{"formula": "AlMe3 adsorbed on bare Ge(111), with adatoms and rest atoms (2×2)", "case": "coverage 0.60 per nm², intact", "xc": "ωB97M-V//r2SCAN+rVV10", "remark": "the same calculation in r2SCAN+rVV10 missed its lab check; counts from the monomer, though the vapour can be largely dimers; at best metastable, as a reacted form is lower in r2SCAN+rVV10", "electronic adsorption energy ΔE_ads, exothermic negative [eV]": -0.98}
{"formula": "corundum-type gallium oxide", "case": "H_i center", "xc": "r²SCAN", "Bader charge on H for defect charge state q = +1 [e]": 0.60}
{"formula": "vacancy-compensated Fe-doped Pca2₁ Hf0.5Zr0.5O2, Fe on 18.8% of cation sites and vacancies on 4.69% of O sites", "case": "zero stress, single Hf13Zr13Fe6O61 SQS, single domain, axis 1 ∥ long axis, axis 3 ∥ P (fluorite reference)", "xc": "r2SCAN+rVV10", "remark": "not checked against measurements; an electronic state is unsure", "d33 [pm/V]": -3.2, "d31 [pm/V]": -1.9, "d32 [pm/V]": -1.8, "d15 [pm/V]": -2.5, "d24 [pm/V]": 9.1, "clamped-film piezoelectric coefficient d33,f along c [pm/V]": -4.37}
{"formula": "aqueous-phase Si-N cleavage by HF + H3PO4 in SiF3-NHSiH3 (SiN cluster model)", "case": "explicit solvation by 3 extra waters, 1 molar etchant in preassociated form, associative channel", "xc": "LC-ωPBE-D3(BJ)/SMD//B3LYP-D4", "remark": "this method missed its lab check", "Gibbs energy change ΔG for forming the prereaction complex from the separated reactants at 25 °C [kJ mol⁻¹]": 27.0, "ΔG‡(TS1) vs. separated reactants (Si–F formation + H transfer, 25 °C) [kJ mol⁻¹]": 31.3, "Gibbs energy change from the separated reactants to the first intermediate (adduct) at 25 °C [kJ mol⁻¹]": 3.8, "Gibbs free energy of the second transition state (H transfer) relative to the separated reactants at 25 °C [kJ mol⁻¹]": 4.6, "Gibbs free energy change from the separated reactants to the second intermediate, an adduct, at 25 °C [kJ mol⁻¹]": -17.6, "ΔG‡ for Si-O bond formation via TS3 measured from the separated reactants at 25 °C [kJ mol⁻¹]": -14.3}